Zr2Au3Al4 (No. 64) by r²SCAN → plasma frequency 3.29 eV, √⟨v_F²⟩ 5.07 ×10⁵ m/s, figure of merit ρ0λ 24.6 ×10⁻¹⁶ Ω m², minimum plasma frequency 2.13 eV, plasma frequency along the direction where it is highest 3.91 eV, ρ0λ along the best axis 18.6 ×10⁻¹⁶ Ω m²
Li4FePtO6 (No. 5) by r2SCAN+U → plasma frequency 0.93 eV, √⟨v_F²⟩ 0.85 ×10⁵ m/s, figure of merit ρ0λ 54.7 ×10⁻¹⁶ Ω m², minimum plasma frequency 0.76 eV, plasma frequency along the direction where it is highest 1.14 eV, ρ0λ along the best axis 41.9 ×10⁻¹⁶ Ω m²